r²SCAN+rVV10 gives the ligand transfer F* + HCOOH → HCOO* + HF, which hands HCOO to a top Al atom (originally bonded to 2 O and 2 F) on fluorinated α-Al₂O₃(0001) with 10.2 F/nm² (periodic surface cell, 1.37 nm² in area) (remark: the starting site has a lower form) an O-Al distance of the newly formed bond in the product of 1.86 Å.